Simulation summary

r²SCAN run on N4 Si3 [P6₃/m, hexagonal], cleavage along the (112̄1) plane, structure type: β-Si₃N₄ (remark: this method missed its lab check; a lower structure may be missing; may depend on the slab's thickness; leaves out plastic flow and lattice trapping) finished: Griffith mode-I fracture toughness (lowest over the crack front's directions) = 1.45 MPa m^0.5, Griffith mode-I fracture toughness (highest over the crack front's directions) = 1.54 MPa m^0.5
r²SCAN run on HfO2 [P21/c], cleavage on the (101) plane, baddeleyite structure, axes a < b < c, β = 100° (remark: this method missed its lab check; leaves out plastic flow and lattice trapping) finished: Griffith mode-I fracture toughness (lowest over the crack front's directions) = 1.05 MPa m^0.5, Griffith mode-I fracture toughness (highest over the crack front's directions) = 1.07 MPa m^0.5
r²SCAN run on Al1 Ir1 [Pm3̄m, cubic], cleavage along the (111) plane (remark: this method missed its lab check; r2SCAN probably overstates the clean faces' magnetism; leaves out plastic flow and lattice trapping) finished: Griffith mode-I fracture toughness = 1.33 MPa m^0.5
r²SCAN run on N1 Ta1 [P6̄m2, hexagonal], cleavage along the (011̄2) plane, WC-type (remark: this method missed its lab check; r2SCAN probably overstates the clean faces' magnetism; leaves out plastic flow and lattice trapping) finished: Griffith mode-I fracture toughness (lowest over the crack front's directions) = 2.09 MPa m^0.5, Griffith mode-I fracture toughness (highest over the crack front's directions) = 2.14 MPa m^0.5
r²SCAN run on Zr [P63/mmc], cleavage on the (0001) plane (remark: this method missed its lab check; r2SCAN probably overstates the clean faces' magnetism; leaves out plastic flow and lattice trapping) finished: Griffith mode-I fracture toughness = 0.64 MPa m^0.5
r²SCAN run on Mg [P6₃/mmc, hexagonal], cleavage along the (112̄0) plane (remark: this method missed its lab check; leaves out plastic flow and lattice trapping) finished: Griffith mode-I fracture toughness (lowest over the crack front's directions) = 0.311 MPa m^0.5, Griffith mode-I fracture toughness (highest over the crack front's directions) = 0.319 MPa m^0.5
r²SCAN run on Ge [Fd3̄m, cubic], cleavage along the (100) plane (remark: this method missed its lab check; leaves out plastic flow and lattice trapping) finished: Griffith mode-I fracture toughness (lowest over the crack front's directions) = 0.52 MPa m^0.5, Griffith mode-I fracture toughness (highest over the crack front's directions) = 0.53 MPa m^0.5
r²SCAN run on Be1 Cu1 [Pm3̄m, cubic], cleavage along the (211) plane (remark: this method missed its lab check; leaves out plastic flow and lattice trapping) finished: Griffith mode-I fracture toughness (lowest over the crack front's directions) = 0.98 MPa m^0.5, Griffith mode-I fracture toughness (highest over the crack front's directions) = 1.04 MPa m^0.5